TiSi [Cmmm] by PET-OMat-S (machine-learned potential) -> average volume per atom 14.6 A^3/atom
PbCaFeNbO6 [F-43m] by WC -> DOS within ~0.2 eV of E_F 0.414 states/eV per atom, spin polarisation near the Fermi level -98.43 %, largest local magnetic moment (spin contribution) 0.953 Bohr magnetons
CdZnTe2 [P3m1], +0.5% biaxial strain in the (0001) plane by r²SCAN0 -> calculated minimum direct energy gap 2.481 eV
Ga2AlN3 [P3m1], +2.4% uniaxial strain along [0001] by PBEsol -> strain energy 7.271 meV per atom, σ_uniaxial (tensile > 0) 8.884 GPa